Computed values

Task: estimate the B3LYP-D4/C-PCM result for the transition state in the aqueous oxidation of the Si-Sb bond of SiH2(OH)-SbH2 (a cluster model of antimony-doped silicon) by H2O2 with HF (3 further explicit waters, etchant at 1 mol/L, its parts already together, one-step oxidation; at this point: Si-O forms, Sb-O forms, Si-Sb breaks, O-O breaks and 3 H transfers).
Answer: distance between the central Si and the leaving Sb 2.742 Å, modulus of the imaginary frequency ωi 205 cm-1, Si-O distance (forming bond) 1.808 Å and angle between the incoming and leaving groups at the reaction center 78 degrees

Q: What does B3LYP-D4/C-PCM give for the intermediate in the aqueous cleavage of the Si-Sb bond of SiH2(OH)-SbH2 (a cluster model of antimony-doped silicon) by HF with H3O⁺ (3 further explicit waters, etchant at 1 mol/L, its parts already together, associative path; at this point: adduct)?
A: The distance between the central Si and the leaving Sb is 2.617 Å, the interatomic distance between Si and F in the new bond is 1.860 Å and the angle between the newly bound group and the leaving group at the reaction center is 92 degrees.